Calculated properties

formula; symmetry; system; method; result
HfLi3AuHg; P3m1, trigonal; -; HSE; formation energy -0.25 eV per atom
Cd5HgSe4Te2; P3m1, trigonal; neutral vacant tellurium site (Vac_{Te}) (next to 4 Cd), calculated in a cell of 36 atoms; HSE; "theoretical widest gap near the Fermi level 0.752 eV; theoretical gap between filled and empty levels 0.752 eV"